We ran r2SCAN on Y3Fe2Sn4 in P-1 and found that its minimum Fe–Fe interatomic distance is 2.48 Å, its Fe–Sn nearest-neighbor distance is 2.58 Å, its Y–Fe nearest-neighbor distance is 2.94 Å and its Y–Sn nearest-neighbor distance is 3.15 Å.

We ran r2SCAN on TaFe2Rh in P4/mmm and found that its minimum Fe–Fe interatomic distance is 2.65 Å and its Ta–Rh nearest-neighbor distance is 2.65 Å.

We ran r2SCAN on ZrCrAs2 in P-3m1 and found that its Cr–As nearest-neighbor distance is 2.57 Å and its Zr–As nearest-neighbor distance is 2.75 Å.

We ran r2SCAN on AlHfPd5 in P4/mmm and found that its Pd–Al nearest-neighbor distance is 2.50 Å, its Hf–Pd nearest-neighbor distance is 2.81 Å and its minimum Pd–Pd interatomic distance is 2.81 Å.

When Ge3Ni12Sb in P4/mmm is calculated with r2SCAN, the Ni–Ge nearest-neighbor distance is 2.48 Å, the minimum Ni–Ni interatomic distance is 2.49 Å and the Ni–Sb nearest-neighbor distance is 2.53 Å.

When Au3NiY2 in Pmm2 is calculated with r2SCAN, the Ni–Au nearest-neighbor distance is 2.51 Å, the minimum Au–Au interatomic distance is 2.73 Å, the Y–Ni nearest-neighbor distance is 2.97 Å and the Y–Au nearest-neighbor distance is 3.05 Å.

When AlCuHf2 in P4/mmm is calculated with r2SCAN, the Hf–Cu nearest-neighbor distance is 2.80 Å and the Hf–Al nearest-neighbor distance is 2.94 Å.

When O4SrYb2 in Pnma is calculated with r2SCAN, the Yb–O nearest-neighbor distance is 2.18 Å and the Sr–O nearest-neighbor distance is 2.59 Å.

When Cr2PtRh in Pmm2 is calculated with r2SCAN, the Cr–Pt nearest-neighbor distance is 2.67 Å and the Cr–Rh nearest-neighbor distance is 2.67 Å.

When GaLa3Ni8 in R3m is calculated with r2SCAN, the minimum Ni–Ni interatomic distance is 2.46 Å, the Ni–Ga nearest-neighbor distance is 2.64 Å and the La–Ni nearest-neighbor distance is 2.82 Å.

We ran r2SCAN+rVV10 on BiBr6HRb2 in Cm and found that its H–Br nearest-neighbor distance is 1.60 Å, its Bi–Br nearest-neighbor distance is 2.70 Å and its Rb–Br nearest-neighbor distance is 3.51 Å.

When Ba3Li2O6U in C2/m is calculated with r2SCAN+U, the Li–O nearest-neighbor distance is 1.88 Å, the U–O nearest-neighbor distance is 2.15 Å and the Ba–O nearest-neighbor distance is 2.73 Å.

We ran r2SCAN on Ag3Al5Ca in Cmcm and found that its Ag–Al nearest-neighbor distance is 2.54 Å and its Ca–Ag nearest-neighbor distance is 3.26 Å.

When Ga2IrNi in P4/mmm is calculated with r2SCAN, the Ni–Ga nearest-neighbor distance is 2.50 Å and the Ir–Ga nearest-neighbor distance is 2.62 Å.

When Ru5SnZr4 in P4/mmm is calculated with r2SCAN, the Ru–Sn nearest-neighbor distance is 2.79 Å and the Zr–Ru nearest-neighbor distance is 2.80 Å.

We ran r2SCAN+rVV10 on Ca4SbTe3 in Pm-3m and found that its Ca–Sb nearest-neighbor distance is 3.17 Å and its Ca–Te nearest-neighbor distance is 3.17 Å.

When Ag2AuY2 in I4/mmm is calculated with r2SCAN, the minimum Ag–Ag interatomic distance is 2.91 Å, the Y–Ag nearest-neighbor distance is 3.08 Å and the Y–Au nearest-neighbor distance is 3.11 Å.

We ran r2SCAN+rVV10 on Cs2HPZn in P2_1/m and found that its Zn–H nearest-neighbor distance is 1.69 Å, its Zn–P nearest-neighbor distance is 2.32 Å and its Cs–H nearest-neighbor distance is 3.06 Å.

We ran r2SCAN on Al3Ir2NiSc2Zr in Amm2 and found that its Ni–Al nearest-neighbor distance is 2.46 Å, its Ir–Al nearest-neighbor distance is 2.67 Å, its Sc–Ir nearest-neighbor distance is 2.76 Å and its Zr–Ir nearest-neighbor distance is 2.76 Å.

We ran r2SCAN on Fe2Al in Pnma and found that its Fe–Al nearest-neighbor distance is 2.44 Å and its minimum Fe–Fe interatomic distance is 2.48 Å.

When Ba2Ga2Al3 in C2/m is calculated with r2SCAN, the minimum Al–Al interatomic distance is 2.61 Å, the Ga–Al nearest-neighbor distance is 2.63 Å and the Ba–Al nearest-neighbor distance is 3.51 Å.

We ran r2SCAN+rVV10 on C13H19ClGeN2 in P-1 and found that its H–C nearest-neighbor distance is 1.08 Å, its N–C nearest-neighbor distance is 1.34 Å, its N–Ge nearest-neighbor distance is 1.93 Å and its Ge–Cl nearest-neighbor distance is 2.40 Å.

We ran r2SCAN on SeTa2 in C2/m and found that its Ta–Se nearest-neighbor distance is 2.63 Å.

When La2Pt2Sb in P4/mbm is calculated with r2SCAN, the minimum Pt–Pt interatomic distance is 2.77 Å, the La–Pt nearest-neighbor distance is 2.96 Å and the Pt–Sb nearest-neighbor distance is 3.07 Å.

When ScWB2 in P2/c is calculated with r2SCAN, the minimum B–B interatomic distance is 1.83 Å, the W–B nearest-neighbor distance is 2.32 Å and the Sc–B nearest-neighbor distance is 2.38 Å.

When La2MgPt4Si3 in P-4m2 is calculated with r2SCAN, the Pt–Si nearest-neighbor distance is 2.42 Å, the Mg–Pt nearest-neighbor distance is 2.57 Å and the La–Pt nearest-neighbor distance is 3.26 Å.

When AgAuMgTi in F-43m is calculated with r2SCAN, the Mg–Ag nearest-neighbor distance is 2.81 Å, the Mg–Au nearest-neighbor distance is 2.81 Å and the Ti–Ag nearest-neighbor distance is 2.81 Å.

We ran r2SCAN+rVV10 on Ba2CaUS6 in P21/c and found that its U–S nearest-neighbor distance is 2.53 Å, its Ca–S nearest-neighbor distance is 2.74 Å and its Ba–S nearest-neighbor distance is 3.15 Å.

We ran r2SCAN on GeMnNa2S4 in I-4 and found that its Ge–S nearest-neighbor distance is 2.22 Å, its Mn–S nearest-neighbor distance is 2.40 Å and its Na–S nearest-neighbor distance is 2.72 Å.

We ran r2SCAN on B3Ba4Cu4La4O18 in Pmm2 and found that its B–O nearest-neighbor distance is 1.38 Å, its Cu–O nearest-neighbor distance is 1.93 Å, its La–O nearest-neighbor distance is 2.41 Å and its Ba–O nearest-neighbor distance is 2.72 Å.

We ran r2SCAN on Hf2Co3Si5 in Cmc21 and found that its Co–Si nearest-neighbor distance is 2.22 Å, its Hf–Co nearest-neighbor distance is 2.50 Å and its Hf–Si nearest-neighbor distance is 2.70 Å.

We ran r2SCAN on Au4CaLaZn2 in P4/mmm and found that its Au–Zn nearest-neighbor distance is 2.93 Å, its Ca–Au nearest-neighbor distance is 2.93 Å and its La–Au nearest-neighbor distance is 3.08 Å.